Calculated properties

## monoclinic ZrO2 in P21/c, N on O's site, on the O site with 3 Zr neighbours at a mean 2.09 Å, net spin 1 μB at charge +2 and 0 μB at charge +1, in a metastable form at charge +1
DD-r2SCAN results
remark: it has rearranged away from the named sites; one charge is never the lowest (negative U); such barriers missed their lab check, and real ones can be far lower
electron capture barrier E_b (classical, CCD, initial charge state q = +2): 2.27 eV
Marcus barrier for electron capture in charge state +2: 0.57 eV

## diamond cubic elemental silicon in Fd-3m, cubic, complex formed by a substitutional Ga atom and a substitutional Te atom, net spin 0 μB at charge +1 and 1 μB at charge 0
HSE06 hybrid DFT results
remark: depends on the cell's size; such barriers missed their lab check, and real ones can be far lower
electron capture barrier E_b (classical, CCD, initial charge state q = +1): 0.03 eV
Marcus barrier for electron capture in charge state +1: 0.02 eV

## ferroelectric orthorhombic hafnium(IV) oxide, La-on-Hf substitution, net spin 3 μB at charge +2 and 2 μB at charge +1
HSE06 hybrid DFT results
remark: the same atoms are lower as another defect; the spin is unsure; such barriers missed their lab check, and real ones can be far lower
ΔE_b for hole capture, q = +1 (classical, from potential energy curves along the configuration coordinate): 0.13 eV

## zinc-blende gallium monoarsenide, complex formed by a Si-on-As substitution and the Ga vacancy, net spin 1 μB at charge -1 and 0 μB at charge -2
HSE06 hybrid DFT results
remark: one charge is never the lowest (negative U); from an extrapolated curve; such barriers missed their lab check, and real ones can be far lower
ΔE_b for hole capture, q = -2 (classical, from potential energy curves along the configuration coordinate): 0.41 eV

## rutile germanium(IV) oxide, Cd-on-Ge substitution, net spin 2 μB at charge 0 and 1 μB at charge -1
r2SCAN meta-GGA results
remark: from an extrapolated curve; such barriers missed their lab check, and real ones can be far lower
electron capture barrier E_b (classical, CCD, initial charge state q = 0): 1.15 eV
Marcus barrier for electron capture in charge state 0: 1.37 eV
ΔE_b for hole capture, q = -1 (classical, from potential energy curves along the configuration coordinate): 0.06 eV
non-radiative hole-capture barrier by Marcus theory, starting from charge state -1: 0.07 eV

## 3C-carborundum, Rh-on-Si substitution, net spin 1 μB at charge 0 and 2 μB at charge -1
r2SCAN meta-GGA results
remark: the carrier changes its orbital on the way; one charge would lose its carrier to a band; such barriers missed their lab check, and real ones can be far lower
electron capture barrier E_b (classical, CCD, initial charge state q = 0): 0.12 eV
Marcus barrier for electron capture in charge state 0: 0.12 eV

## bixbyite yttrium sesquioxide, Ti-on-Y substitution, on the Y site with 6 O neighbours at a mean 2.28 Å, net spin 0 μB at charge +1 and 1 μB at charge 0
r2SCAN meta-GGA results
remark: from an extrapolated curve; such barriers missed their lab check, and real ones can be far lower
electron capture barrier E_b (classical, CCD, initial charge state q = +1): 0.03 eV

## rutile tin(IV) oxide in P4_2/mnm, tetragonal, C-on-O substitution, net spin 0 μB at charge +4 and 1 μB at charge +3, in a metastable form at charge +4 and +3
DD-r2SCAN results
remark: it has rearranged away from the named sites; one charge is never the lowest (negative U); the same atoms are lower as another defect; an unsure charge correction; from an extrapolated curve; such barriers missed their lab check, and real ones can be far lower
electron capture barrier E_b (classical, CCD, initial charge state q = +4): 0.01 eV
Marcus barrier for electron capture in charge state +4: 0.01 eV
non-radiative hole-capture barrier by Marcus theory, starting from charge state +3: 0.18 eV